Calculated properties

We ran BLYP+D3 on the (11-20) surface of 2H-SiC [P63mc] (9.2 Å film, hydrogen-capped) (remark: doubtful: it includes the strain energy of another functional's geometry) and found that its surface energy relative to the bulk and H2 molecules is -0.019 J/m².
We ran r2SCAN meta-GGA on orthorhombic ordered PbHf0.25Zr0.25Ti0.5O3 [Imm2, No. 44] and found that its hole mass (harmonic mean over directions) is 0.616 m_e.
When rhombohedral germanium monotelluride(11-20) (8.4 Å film) is calculated with DFT (PBE), the calculated smallest direct gap is 0.811 eV.
When Sn [Ia-3] is calculated with DFT (PBEsol), the lattice constant a is 7.947 Å, the density is 6.285 g/cm³, the mean distance to the nearest neighbour is 2.849 Å and the shortest distance between two atoms other than H is 2.849 Å. Experimentally, Sn (A5, I41/amd) has a density of 7.3 g/cm³ (298 K).